Simulation summary

| Formula | Space group | Theory | Cell volume per atom [Å³/atom] |
|---|---|---|---|
| Ir2Ag2AlAs (iridium silver aluminum arsenide) | P4mm | DFT (PBEsol) | 16.6 |